Simulation summary

According to HSE12s, neutral Ta_{W} in Ta₂WSi₂ (space group P4/mbm) (30-atom simulation cell) has a mean density of states in a window of roughly ±0.4 eV centred on EF of 0.422 states/eV per atom.
According to DFT (LDA), neutral Pd_{Ti} in TiPdNi₄ (space group F4̄3m) (pure-element reservoirs, 24-atom supercell) (remark: doubtful: it includes the strain energy of another functional's geometry) has a formation enthalpy of 2.45 eV.
According to PBEsol+DMFT, V3S5 (space group P1) has a largest screened d-shell local moment in the paramagnetic phase of 2.276 μB and a maximum instantaneous local moment of a d shell of 2.611 μB.
According to DFT (LDA), the Au₃Ge₂(1 1 0) surface (space group P1̄) (film thickness 8.9 Å) (remark: doubtful: it includes the strain energy of another functional's geometry) has a surface energy γ of 1.06 J/m^2.
According to DFT-HSE06, As_{Si} in CaPdAlSi₂ (space group I4̄m2) (1 in every 18 substituted) has a mean density of states in a window of roughly ±0.4 eV centred on EF of 0.175 states/eV per atom.
At the DFT-PBEsol level, CaNbIr₂Zn (space group F222) shows a mean density of states in a window of roughly ±0.4 eV centred on EF of 0.538 states/eV per atom.
According to DFT-r2SCAN, the MgPd₂Ga(1 1 0) surface (space group Fm3̄m) (film thickness 6.5 Å) (remark: doubtful) has a WF of 4.38 eV.
At the DSH level, CoPSe (space group Pca2₁) shows a theoretical largest Eg near the Fermi energy of 1.965 eV and a theoretical gap between the highest occupied and lowest unoccupied levels of 1.965 eV.
At the DFT-PBEsol level, Ca₄Cu₂S₅O (space group C2/m) shows a V/N of 18.8 Å³/atom.
At the vdW-DF-cx level, La₄In₂O (space group I4/mmm) shows a mean density of states in a window of roughly ±0.4 eV centred on EF of 0.981 states/eV per atom.
At the r²SCANh level, Se_{Br} in K₂PtBr₄ (space group P4/mmm) (1 in every 16 substituted) shows a theoretical largest Eg near the Fermi energy of 1.291 eV, a theoretical gap between the highest occupied and lowest unoccupied levels of 1.291 eV and a net magnetic moment of the simulation cell (spin only) of 1 μB.
At the DFT-HSE06 level, Zn_{Sn} in Nb₆IrSn (space group Pm3̄) (1 in every 4 substituted) (remark: doubtful: it includes the strain energy of another functional's geometry) shows a ΔE_sub of 0.32 eV.
At the DFT-PBEsol level, the ordered Mg₀.₅Zn₀.₅Se₀.₇₅Te₀.₂₅(0 1 0) surface (space group Cm) (film thickness 8.3 Å) shows a surface energy γ of 0.40 J/m^2.
According to optB88-vdW, a neutral vanadium antisite on the Ta site in Ta₂VW₃ (space group P4/mmm) (24-atom simulation cell) has a mean density of states in a window of roughly ±0.4 eV centred on EF of 0.820 states/eV per atom.
At the DFT-PBEsol level, the (10-10) surface of CdCN2 (space group R-3m) (5.1 Å film) shows a surface energy γ of 0.95 J/m^2.
At the MS-B86bl level, the (010) surface of InPd4Sb3 (space group Imm2) (11.2 Å film) shows a mean density of states in a window of roughly ±0.2 eV centred on EF of 0.634 states/eV per atom.
According to HISS, the Nb₃IrPt₂(1 1 0) surface (space group P4/mmm) (film thickness 4.0 Å) has a WF of 4.29 eV.
At the DFT-HSE06 level, a neutral Cl vacancy in Cs2PtCl4 (space group P4/mmm) (28-atom cell, from the pure elements) (remark: doubtful: it includes the strain energy of another functional's geometry) shows a formation enthalpy of 2.85 eV.
According to DFT-r2SCAN, SnGe13 (space group R3m) has a length of lattice vector a of 4.062 Å and a c of 69.66 Å.
According to DFT-HSE06, the (101) surface of AuCu8 (space group I4/mmm) (9.9 Å film) has a mean density of states in a window of roughly ±0.2 eV centred on EF of 0.251 states/eV per atom.
According to MACE-MPA-0 (machine-learned potential), N_{O} (next to 6 Cd) in ordered Cd₀.₈Hg₀.₂O (space group C2/m) (1 in every 15 substituted) has a ΔE_sub of 4.33 eV.
At the PET-OMat-S (machine-learned potential) level, Hf₄InC₂Sb (space group P6̄m2) shows a V/N of 17.6 Å³/atom.
At the PET-OMat-S+D3(BJ) (machine-learned potential) level, BeCdSnSiP₄ (space group I4̄) shows an incompressibility of 78 GPa.
At the DFT-r2SCAN level, Si substituting for As (site 1 of 3) in In8N3As5 (space group Pmm2) (1 in 10) shows a length of lattice vector a of 3.955 Å, a lattice parameter b of 16.20 Å, a c of 5.698 Å, an average distance from the impurity site to the 4 nearest atoms of 2.607 Å and a change in average atomic volume of -0.341 %.